{"formula": "t-ZrO₂ (001) slab in vacuum (P42/nmc, 4 cation layers)", "case": "orientation given for a 3.6 × 3.6 × 5.2 Å bulk cell, top and bottom each with 2 × (O exchanged for 2 F) per 26 Å²", "xc": "r2SCAN on r2SCAN+rVV10 geometries", "remark": "not checked against measurements; the film left that phase as it relaxed, and what it became depends on the search", "surface excess energy per unit area, averaged over the top and bottom surfaces and referenced to the crystal and free HF and H₂O at 0 K [J m-2]": -1.450, "excess energy over the bulk monoclinic (P21/c) polymorph and free HF and H₂O molecules at 0 K [meV per cation]": -505.0, "reaction energy relative to the bare film per O replaced by 2 F, consuming HF and releasing H₂O (negative if favorable) [eV]": -2.274, "magnitude of the vacuum-level step across the film [eV]": 0.00}
{"formula": "substrate-free HfO₂ film 3 cation layers thick, cut parallel to the (101) plane of the monoclinic P21/c crystal", "case": "without adsorbed species", "xc": "HSE06 on r2SCAN+rVV10 geometries", "remark": "not checked against measurements; the film left that phase as it relaxed, and what it became depends on the search", "surface excess energy per unit area relative to the parent crystal, averaged over both sides [J m-2]": 1.398, "energy above the bulk monoclinic (P21/c) polymorph [meV per cation]": 1187.3, "magnitude of the vacuum-level step across the film [eV]": 0.00}